DFT results

When trigonal NaRbTeBr₆ (P312, no. 149) is calculated with r2SCAN shifted to the HSE06 gap + spin-orbit coupling, the long-wavelength limit of the optical refractive index n∞ is 2.05, the ε∞ is 4.22, the RI at 589 nm is 2.24, the static electronic birefringence is 0.002, the Δn at 589 nm is 0.015 and the νd is 5.8.
When Ag2SbTeS4 (C2/c) is calculated with r2SCAN, the total DOS at the Fermi energy calculated with SOC is 0.38 per eV per atom.
When orthorhombic Zn₂CuIr (Cmmm, no. 65) is calculated with r2SCAN, the average QTAIM atomic volume of Ir is 18.6 Å³, the average QTAIM atomic volume of Cu is 12.2 Å³ and the average QTAIM atomic volume of Zn is 10.8 Å³.
When Sc2I2Br (C2/m) is calculated with r2SCAN+rVV10, the hole effective mass at 28° from the normal to the ab plane is 1.9 m₀, the hole mass along the b-axis is 5.1 m₀ and the hole mass 3° off [101̄] is 9.1 m₀.
We ran r2SCAN+rVV10 shifted to the HSE06 gap on orthorhombic Rb₅As₂Br₂ (Cmce, no. 64) and found that its long-wavelength limit of the optical refractive index n∞ is 2.03, its ε∞ is 4.13, its RI at 589 nm is 2.21, its static electronic birefringence is 0.159, its Δn at 589 nm is 0.184 and its lowest photon energy with direct absorption coefficient α_dir ≥ 1 μm⁻¹ is 1.36 eV.
When tetragonal HgMgSi₂As₄ (I4̄, no. 82) is calculated with r2SCAN, the absolute value of eQV_zz/h at the arsenic nucleus is 118 MHz and the highest As NQR frequency is 62.2 MHz.
When orthorhombic VSc₂O₅ (Pna2₁, no. 33) is calculated with r2SCAN+U, the effective electron mass in the c direction is 1.1 m₀ and the electron effective mass along [100] is 28 m₀.
When monoclinic SnIn₄Mg₃ (C2/m, no. 12) is calculated with r2SCAN, the ρλ along the worst axis is 12.8 ×10⁻¹⁶ Ω m².
When Gd(OH)2Cl (P21/m) is calculated with r2SCAN shifted to the HSE06 gap, the lowest photon energy with direct absorption coefficient α_dir ≥ 1 μm⁻¹ is 6.46 eV, the calculated absorption onset energy minus bandgap is 0.09 eV, the lowest photon energy with direct absorption coefficient α_dir ≥ 10 μm⁻¹ is 6.80 eV, the direct absorption coefficient at 589 nm is 0.00 per μm and the maximum theoretical PV efficiency for a 0.5-micrometer-thick absorber (direct absorption only) is 0.0 %.
When Y4Au3Si (Pmm2) is calculated with r2SCAN, the Y 4d electron count per atom (filled states) is 2.0, the barycentre of the filled part of the Y 4d band referenced to the Fermi energy is -2.32 eV, the Au 5d electron count per atom (filled states) is 9.5, the barycentre of the filled part of the Au 5d band referenced to the Fermi energy is -5.20 eV, the Si 3p electron count per atom (filled states) is 3.3 and the barycentre of the filled part of the Si 3p band referenced to the Fermi energy is -2.16 eV.
When triclinic C₁₇H₂₂N₂O₂ (P1, no. 1) is calculated with r2SCAN+rVV10, the heat of formation is -0.20 eV per atom.
When tetragonal AlAu₆Cu₂ (P4₂/mnm, no. 136) is calculated with r2SCAN, the ħω_p is 6.60 eV, the root-mean-square Fermi velocity is 9.52 ×10⁵ m/s, the ρ0λ product is 11.3 ×10⁻¹⁶ Ω m², the minimum unscreened plasma frequency is 6.17 eV, the largest principal plasma frequency is 7.40 eV and the ρ × λ (best axis) is 9.32 ×10⁻¹⁶ Ω m².